Computed values

TiRuRhIr [Pmmm] by DFT (r2SCAN) -> Fermi-level DOS including spin-orbit effects 1.03 per eV per atom, E$_{coh}$ (SOC) 6.16 eV per atom
La$_{2}$PdSi$_{3}$ [P6/mmm] by DFT (r2SCAN) -> perceptual lightness L* 74, colour parameter a* 0.00, CIELAB b* (+ yellow, − blue) 1, colour coordinate C* (CIELAB) 1
C$_{6}$H$_{10}$Cl$_{2}$Cu$_{2}$N$_{2}$O$_{2}$ [C2/c] by r²SCAN+rVV10 -> VB1–VB2 splitting 0.00 eV
La$_{2}$Au$_{4}$Zn$_{3}$Al [P$\bar{4}$m2] by DFT (r2SCAN) -> ε$_{2}$^inter(3 eV) 5.7, ε$_{2}$^inter(5 eV) 8.0